{"formula": "monoclinic AgAu3La4", "sg": "Pm, monoclinic", "xc": "rMS-RPBEl", "remark": "doubtful: it includes the strain energy of another functional's geometry", "ΔH_mix relative to LaAu (Pnma) and LaAg (Pnma) [meV/atom]": -3.392}